compound, symmetry, case, theory, remark, result
titanium trialuminide (TiAl3), No. 139, "chromium diffusion by exchange with a vacancy, starting from Cr on Al's site and a vacancy of Al, whose lowest pair has Cr moved to Ti's site", PBEsol on r²SCAN geometries, not checked against measurements; an upper bound; activation energies built on it missed their lab check, migration barrier (within the (001) plane) 1.14 eV; upper bound on the migration barrier (in all three dimensions) 1.43 eV; top of the highest hop in which the guest moves (above the lowest guest-vacancy pair) 0.87 eV
(0001) surface of β-Si3N4 bearing 6.0 OH and 6.0 NH per square nanometer, -, "band of the rock of CH3 bonded to N (mixed with the antisymmetric deformation of CH3 bonded to N; the highest in wavenumber of 3 such; 3 modes per cell) at the reacting site after the step O-H* + Hf(NMe2)4 → O-Hf(NMe2)3* + HNMe2, 1.5 nm² cell", GGA-PBEsol, not checked against measurements; the product may have lower forms, "infrared intensity (per cell, field normal to the surface) 16 km/mol"
bulk AlSb (F-43m) in which 3.12% of the aluminum sites are occupied by cadmium (impurity density 5.4×10²⁰ cm⁻³), -, "periodic array of neutral dopants, at the undoped r2SCAN+rVV10 lattice, no spin-orbit coupling", HSE06 on r²SCAN geometries, not checked against measurements, Fermi level below the valence band edge 0.164 eV; Fermi level below the conduction band edge 1.827 eV
single Ga atom adsorbed on Pt(100), -, -, RPBE, the same calculation in r2SCAN+rVV10 missed its lab check on metal adatoms, adsorption energy from the free atom (negative if bound) -4.354 eV
O vacancy near the interface of m-ZrO2(001) on a-SiO2, -, "0.2 Å into the monoclinic ZrO2 from interface 1, total charge 0, reaction: the O vacancy + H2 → 2 H on its cations", r²SCAN + harmonic transition-state theory, one path at one site in one model; only H's modes are counted; no tunnelling; not checked against measurements, "kinetic isotope effect on the forward rate, hydrogen over deuterium (at 125 °C) 1.7; kinetic isotope effect on the forward rate, hydrogen over deuterium (at 400 °C) 1.9; kinetic isotope effect on the reverse rate, hydrogen over deuterium (at 125 °C) 1.8; kinetic isotope effect on the reverse rate, hydrogen over deuterium (at 400 °C) 1.6"
gas-phase reaction Ti(vinyl)(OMe)3 → Ti(OMe)3 + vinyl, -, -, a collision-limit estimate on r²SCAN-D4//PBE0-D3(BJ), not checked against measurements, log10 of an upper bound on the high-pressure rate constant in s⁻¹ (200 °C) -10.4; log10 of an upper bound on the high-pressure rate constant in s⁻¹ (300 °C) -5.2; log10 of an upper bound on the high-pressure rate constant in s⁻¹ (400 °C) -1.5
a-GaZnO (Ga:Zn = 1:2), -, "O atom (bonded to 1 Ga and 2 Zn; to 1 Ga and 3 Zn without the defect; 3.20 Å from the defect) at an O vacancy holding one H (charge +1; as H on metal; the missing O was bonded to 4 Zn; nearest metals Zn at 1.7 Å, Zn at 1.9 Å, Zn at 2.1 Å, Zn at 2.4 Å and Zn at 3.4 Å)", r²SCAN, "not checked against measurements; a learned potential made the glass; without the cell's charged background, about 0.2 eV higher per unit of positive charge; with the core hole its sign may differ", initial-state O 1s binding-energy shift (relative to its element's mean in the defect-free film) -0.05 eV; initial-state O 1s binding-energy shift (relative to the same atom without the defect) -0.16 eV
a-GaZnO (Ga:Zn = 5:1), -, "O atom (bonded to 3 Ga; 2.43 Å from the defect) at interstitial H (charge -1; as H on metal; nearest metals Ga at 1.6 Å, Ga at 2.3 Å, Ga at 2.8 Å, Ga at 2.9 Å and Zn at 3.0 Å)", r²SCAN, such values missed their lab check; a learned potential made the glass; usually not the lowest form at this charge, quadrupole coupling C_Q of ¹⁷O 5.50 MHz; field-gradient asymmetry η 0.74
amorphous In-Ga-Zn oxide (In:Ga:Zn = 2:3:1), -, "O atom (bonded to 1 In and 2 Ga; 2.78 Å from the defect) at an O vacancy holding one H (charge +1; as H on metal; the missing O was bonded to 1 In and 2 Ga; nearest metals Ga at 1.8 Å, In at 2.2 Å, Ga at 2.5 Å, Ga at 3.4 Å and Ga at 3.8 Å)", HSE06 on r²SCAN geometries, "such values missed their lab check; a learned potential made the glass; the sign means little, as η is near 1", quadrupole coupling C_Q of ¹⁷O 4.45 MHz
reaction H2* → 2 H* on Si-terminated IrSi(011) (axes b < a < c) precovered with 8.9 Cl per nm², -, 1.57 nm² cell, r²SCAN+rVV10//rev-vdW-DF2, the same calculation in rev-vdW-DF2 missed its lab check on clean surfaces' barriers; the top lies below the separated reactants or products, activation barrier from the adsorbed reactant -0.02 eV; reverse activation barrier from the separately adsorbed products 1.35 eV; energy of the transition state relative to the gas-phase reactant -0.27 eV
"the aqueous cleavage of the Si-Si bond of Si(OH)2-Si on an edge of a ten-atom cage cut from silicon and capped with H, as on a (100) face (a cluster model of silicon) by HF2⁻", -, "3 further explicit waters, etchant at 1 mol/L, an alternative to the lowest path found, associative path", r²SCAN-D4/SMD//B3LYP-D4, this method missed its lab check, Gibbs energy barrier at 25 °C (largest rise from the reactants or any minimum reached first) 60.5 kJ/mol
Ge on Hf's site near the interface of monoclinic HfO2(001) on amorphous SiO2, -, "0.5 Å into the monoclinic HfO2 from interface 2, at a site bonded to 7 O", HISS, one site in one model; a metastable level in HSE06; includes a wider rearrangement of the stack; the same calculation in HSE06 missed its lab check, transition level above valence band of monoclinic HfO2 (+1/0) 1.10 eV
amorphous In-Ga oxide (In:Ga = 3:1), -, "In atom (bonded to 5 O; 3.84 Å from the defect) at an O vacancy holding one H (charge +1; as H on metal; the missing O was bonded to 3 In and 1 Ga; nearest metals In at 2.0 Å, In at 2.4 Å, Ga at 2.5 Å, In at 2.6 Å and In at 2.8 Å)", LAK on r²SCAN geometries, "such values missed their lab check, which had only other elements; a learned potential made the glass; includes a lasting rearrangement of the glass", quadrupole coupling C_Q of ¹¹⁵In -204 MHz
pristine α-quartz SiO2(0001) reconstructed to close the surface with siloxane bridges, -, "reaction GaMe3 → GaMe2* + Me* (dissociative adsorption), 1.44 nm² cell", transition-state theory on RPBE//r²SCAN+rVV10, r2SCAN+rVV10 missed its lab check on barriers; may be largely strain, "log10 of the rate of crossing the barrier in s⁻¹ (from the gas at 1 Torr, per free site, 100 °C) -54.5; log10 of the rate of crossing the barrier in s⁻¹ (from the gas at 1 Torr, per free site, 200 °C) -43.3; log10 of the rate of crossing the barrier in s⁻¹ (from the gas at 1 Torr, per free site, 300 °C) -36.0; log10 of the rate of crossing the barrier in s⁻¹ (from the gas at 1 Torr, per free site, 400 °C) -30.8"
bare GeO2 rutile (110), -, "etch step SF4(g) → F (on 1 Ge) + SF3 (on 1 O) (SF4 breaking its S-F bond), 1.07 nm² cell", r²SCAN+rVV10, sensitive to the slab's thickness, calculated gap of the thin slab with its surface states (before the step) 2.26 eV; calculated gap of the thin slab with its surface states (with the products adsorbed) 2.32 eV
monoclinic (P21/c) ZrO2 with La on 3.12% of the cation sites and V on 3.12% of the cation sites, -, "stress-free, one quasi-random Zr30LaVO64 cell", DFT-LDA, not checked against measurements, energy relative to the polar Pca21 phase -27.8 meV per formula unit